DFT results

According to hybrid DFT (HSE06), SbNbO4 (space group Cmc2_1, No. 36) (+1.6% equibiaxial strain in (001), other strain components zero) has a theoretical minimum vertical band gap of 3.627 eV, a strain energy per atom of 5.911 meV per atom and an average of the two in-plane principal stresses (tension taken as positive) of 4.082 GPa. When unstrained SbNbO4 (Pna21) is measured, the band gap is 3.12 eV (powder).